DFT results

Task: estimate the PBEsol result for Ru substituting for Cu in L12 PdCu3 (space group Pm-3m) (1 in 24) (remark: doubtful).
Answer: total spin moment m_s of the cell 0.796 μB

Q: What does N12-SX give for a (010)-oriented orthorhombic CdHg2S2Se surface (space group Cmc21) (d_slab = 7.3 Å)?
A: The calculated band-gap energy is 1.80 eV.

Q: What does v2-sregTM give for hexagonal MoSi2C3 (space group P63mc)?
A: The electronic density of states near the Fermi level (within about 0.4 eV) is 0.308 states/eV per atom.

Q: What does PBEsol give for orthorhombic Bi4S3OTe2 (space group C222)?
A: The E_f is -0.29 eV per atom.